an O vacancy in amorphous InGaZnO4 of low density (4.75 g/cm³), mean over sites
functional: HISS + transition-state theory with r2SCAN prefactors
remark: a learned potential made the glass; not checked against measurements
base-10 logarithm of the transition-state-theory rate (per second) for the lowest-barrier vacancy hop, q = +2, 100 °C: 2.9
base-10 logarithm of the transition-state-theory rate (per second) for the lowest-barrier vacancy hop, q = +2, 250 °C: 5.8
base-10 logarithm of the transition-state-theory rate (per second) for the lowest-barrier vacancy hop, q = +2, 400 °C: 7.4